{"compound": "bare β-Ga2O3(010)", "system": "surface Ga atom (bonded to 3 O, and to F of the adsorbate; 0.1 Å below the adsorbate-free surface's top heavy atom; Ga-O 1.80 to 1.88 Å, Ga-adsorbate F 1.89 Å) beside reacted HF (split into F (on Ga) and H (on O)), coverage 0.73 per nm²", "method": "PBEsol ΔSCF on r2SCAN+rVV10 geometries", "remark": "its lab check passed, but had no case like this; the surface is metastable, as it has a lower form; its calibration, in a metal, may not carry over; other products may be lower", "Ga 2p3/2 binding energy (referenced to the vacuum level of the adsorbate-free surface, calibrated to one measured line) [eV]": 1123.93}